Task: estimate the rigid-ion Morse (force field) result for wurtzite MgO (ε<sub>biax</sub> = -2% in the (10-10) plane).
Answer: strain-induced change in total energy 2.940 meV per atom and mean biaxial stress (tension positive) -1.888 GPa

Q: What does DFT (PBEsol) give for MgZnO2 (P3m1) (P3m1 order with 50% unlike pairs)?
A: The E<sub>rel</sub> (reference: P3m1 ordering, 33% unlike pairs) is -2.909 meV per atom.

Task: estimate the rev-vdW-DF2 result for WMo3Te8 (Imm2) (at 6 GPa) (remark: doubtful: two programs disagree under rev-vdW-DF2).
Answer: hole effective mass (harmonic mean over directions) 0.733 m_0

Q: What does PBE+D3(BJ) give for AlB<sub>7</sub>P<sub>8</sub> (P-6m2) (under 2 GPa)?
A: The volume per atom is 15.2 A^3/atom.

Q: What does LDA (VWN) give for GeBi<sub>2</sub>Sb<sub>2</sub>Te<sub>7</sub> (P-3m1) (remark: doubtful: the gap is so narrow that the bands may be inverted)?
A: The electron effective mass m* is 0.10 m_0.

Q: What does DFT (PBE) give for Li2MnCl4 (Fmmm) (-1.5% biaxial strain in the (001) plane)?
A: The total magnetic moment per atom is 0.00 μ_B/atom.

Q: What does DFT (PBE) give for HfSnO<sub>4</sub> (P2<sub>1</sub>/m)?
A: The mean distance d<sub>avg</sub> of the 4 nearest atoms from the Sn site is 2.083 Å.

Q: What does DFT (PBEsol) give for AlB<sub>3</sub>N<sub>2</sub>Sb<sub>2</sub> (R3m)?
A: The calculated VBM–CBM gap is 0.00 eV.

Task: estimate the GFN1-xTB (tight binding) result for C (R-3m) (+2% biaxial strain in the (0001) plane) (remark: without LO-TO splitting).
Answer: highest optical phonon frequency at Γ 1381 cm-1
Measurements on unstrained C (diamond, Fd-3m) find a highest zone-centre phonon of 1332 cm⁻¹ (single crystal, T2g, Raman).

Task: estimate the rev-vdW-DF2 result for a sheet of SbVC2 (remark: doubtful).
Answer: electron affinity 5.52 eV

Task: estimate the DFT (PBE) result for an ultrathin sheet of ordered GeS<sub>0.5</sub>Se<sub>1.5</sub> (using the Sn<sub>2</sub>SSe<sub>3</sub> cell parameters) (remark: doubtful).
Answer: IP 6.14 eV

Q: What does DFT (PBEsol) give for Cs3CdCl5 (I4/mcm)?
A: The bulk elastic modulus is 13 GPa.